DFT results

Y12Pd6In (Im-3) by DFT-r2SCAN -> minimum Y–Pd interatomic distance 2.70 Å, minimum Y–In interatomic distance 3.49 Å
InNi2O6Ta (R3) by DFT-HSE06 -> calculated band-gap energy 4.43 eV